First-principles data

LAK on r²SCAN geometries run on amorphous InGaZnO4, O atom (bonded to 2 In and 2 Zn; 3.47 Å from the defect) at an O vacancy holding one H (charge -1; as H on metal; the missing O was bonded to 1 In and 3 Zn; nearest metals In at 1.4 Å, Zn at 2.2 Å, Zn at 2.4 Å, Zn at 3.0 Å and In at 3.2 Å) (remark: such values missed their lab check; a learned potential made the glass; metals trap two of the electrons, and in HSE06 such forms are almost never as stable as charge +1; includes a lasting rearrangement of the glass) finished: ¹⁷O quadrupolar coupling constant C_Q = 3.37 MHz